Computed values

At the hybrid DFT (HSE06) level, Cd2 S1 Te4 Zn3 (No. 160) shows a computed band gap of 1.06 eV.
At the PET-MAD-S 1.6 (machine-learned potential) level, Cl2 K5 N1 (No. 166) (remark: without LO-TO splitting) shows a highest zone-center phonon frequency of 307 cm-1.
At the hybrid DFT (HSE06) level, C2 In1 Ti4 Zn1 (No. 187) shows a volume of 14.3 Å³/atom.
At the DFT (LDA) level, Ga2 Se5 (No. 12) shows a mean electron effective mass of 0.17 m_e.
At the DFT (PBEsol) level, Ag2 Ba1 Ca1 Cd2 (No. 164) shows a phonon-limited resistivity at 300 K of 23.1 μΩ cm.
According to rSCAN, Ag1 Pd1 Sr1 (No. 187) has a density of states within about 0.2 eV of the Fermi level of 0.305 states/eV per atom and a mean Fermi velocity of 8.737 10⁵ m/s.
According to PET-OMAD-S (machine-learned potential), Hf2 Rh1 Ru1 (No. 225) has a shear modulus (Hill average) of 49.85 GPa, a Young's modulus (Hill average) of 137.4 GPa, an elastic constant C11 of 227.5 GPa, an elastic constant C12 of 168.7 GPa, an elastic constant C44 of 71.05 GPa and a Poisson's ratio (Hill average) of 0.378.
At the PET-OMat-S (machine-learned potential) level, Au2 Ge1 La1 Zn1 (No. 119) shows a volume of 21.5 Å³/atom.
At the MGGAC level, hexagonal CrSi₂ ((0001) plane strained biaxially by -3%, remaining dimensions unchanged) shows a computed smallest direct gap of 1.011 eV. In the lab, unstrained CrSi2 (P6222) shows a smallest direct gap of 0.67 eV (optical absorption).
According to DFT (r2SCAN), Co1 Ru1 Sc2 (No. 123) has a density of states within about 0.2 eV of the Fermi level of 0.474 states/eV per atom, a mean Fermi velocity of 5.113 10⁵ m/s, a Drude plasma energy (mean over directions) of 5.408 eV, a Drude plasma energy (in the basal plane) of 5.391 eV, a Drude plasma energy (along c) of 5.442 eV and a resistivity times mean free path, ρλ (mean over directions) of 11.48 10⁻¹⁶ Ω m².
At the HSEsol level, Lu1 O4 W1 (No. 13) (at 10 gigapascals) (remark: doubtful: the run may have ended in a false, metastable or unconverged electronic or spin state) shows a density of states within about 0.4 eV of the Fermi level of 0.217 states/eV per atom.
At the DFT (LDA) level, Cs1 F7 Lu1 Sc1 (No. 38) shows a computed band gap of 5.39 eV.
According to DFT (r2SCAN), Fe₂NiGa inverse Heusler alloy (remark: without LO-TO splitting) has a highest zone-center phonon frequency of 274 cm-1.
At the hybrid DFT (HSE06) level, Ba1 Ga3 Mg1 (No. 107) shows a formation energy of -0.37 eV/atom.
At the DFT (PBEsol) level, O6 Sc2 Sn1 Zn1 (No. 146) (ε_[0001] = -2%, uniaxial) shows a volume of 11.4 Å³/atom.
According to r2SCAN+D3(BJ)-ATM, MgBi2HfO6 (R3) (remark: without LO-TO splitting) has a highest zone-center phonon frequency of 701 cm-1.
According to r2SCAN+SOC, In1 Pd5 (No. 123) has a volume of 15.8 Å³/atom.
At the DFT (PBEsol) level, dhcp Pd shows a lowest optical phonon at the zone centre (negative if imaginary) of 56.62 cm⁻¹.
According to MS-PBEl, Os4Si3Ge (R3) has a volume of 13.6 Å³/atom.
According to DFT (r2SCAN), ordered InTe₀.₂₅S₀.₇₅ (No. 6) has a longitudinal speed of sound in a polycrystal of 2.982 km/s, a transverse speed of sound in a polycrystal of 1.818 km/s and an elastic Debye temperature of 198.5 K.
According to MEAM (force field), PtCu3 (Pm-3m) (+2.4% biaxial strain in the (001) plane, other dimensions held) has an energy relative to the unstrained cell of 14.27 meV/atom and a mean in-plane stress, positive in tension of 7.050 GPa.
According to DFT (r2SCAN), Fr1 Ga1 O2 (No. 122) (-3.6% (001) biaxial strain) (remark: without LO-TO splitting) has a highest zone-center phonon frequency of 849 cm-1.
At the optB88-vdW level, Cu1 O4 Sr2 Zn1 (No. 123) ((001) plane strained biaxially by +2%, remaining dimensions unchanged) shows a density of states within about 0.2 eV of the Fermi level of 0.091 states/eV per atom.
At the DFT (LDA) level, As1 Ga3 In1 N3 (No. 8) shows a volume of 14.4 Å³/atom.